Computed values

a free-standing (001) film of 8 cation layers cut from polar orthorhombic (Pca21) Hf0.5Zr0.5O2, polar axis c, Hf and Zr in alternate planes, with 1 × (OH⁻ added on the positive face and H⁺ added on the negative face) per 26 Å² cell by PBEsol on r2SCAN+rVV10 geometries (remark: not checked against measurements; rough, as the bare film leaves this phase) => adsorption energy ΔE_ads of H₂O on the bare slab, normalized per pair of surface charges added (negative if stabilizing) -1.429 eV
isolated slab with 5 metal-atom layers built from bulk Fm-3m HfO₂ in the (111) orientation, surface loading of 4 H₂O for every 44 Å² of each face by PBEsol on r2SCAN+rVV10 geometries (remark: the same calculation in r2SCAN+rVV10 missed its lab check; the film left that phase as it relaxed, and what it became depends on the search; the bare film was held to its symmetry) => adsorption energy per H₂O relative to the bare film (negative if favorable) -1.151 eV
slab model of the tetragonal ZrO₂ (001) surface (P42/nmc, free-standing, 6 cation layers), indexed with a = 3.6 Å, b = 3.6 Å, c = 5.2 Å, coverage of 2 H₂O per 26 Å² on each surface by r2SCAN on r2SCAN+rVV10 geometries (remark: the same calculation in r2SCAN+rVV10 missed its lab check; the film left that phase as it relaxed, and what it became depends on the search) => adsorption energy per H₂O relative to the bare film (negative if favorable) -1.348 eV
freestanding (0001)-oriented film of wurtzite GaN (P63mc, 3 cation layers thick), 2×2 periodicity, ion pairs adsorbed at 3 per 35 Å², OH⁻ on the positive side and H⁺ on the negative side by HSE06 on r2SCAN+rVV10 geometries (remark: not checked against measurements; rough, as the bare film leaves this phase) => adsorption energy ΔE_ads of H₂O on the bare slab, normalized per pair of surface charges added (negative if stabilizing) -2.216 eV